{"compound": "vacancy on the C site near the SiO2-on-4H-SiC(11-20) interface", "system": "at a depth of 0.7 Å in the 4H-SiC from interface 1, site bound to 4 Si", "method": "DFT-r2SCAN", "remark": "one site in one model; shallow levels aren't counted; the defect moves or rebonds away from this site; includes a wider rearrangement of the stack", "stable charge with the Fermi level at the VBM of 4H-SiC [e]": 2, "stable charge with the Fermi level at the CBM of 4H-SiC [e]": -2}